At the r²SCAN level, P solute at the (11-23)[1-100] STGB in hcp Ru (substituted for Ru, areal solute concentration 1.21 atoms/nm²) shows a shortest P-Ru distance of 2.40 Å, a Bader charge of the P solute of -0.27 e and an expansion normal to the boundary, relative to the clean one of -0.03 Å.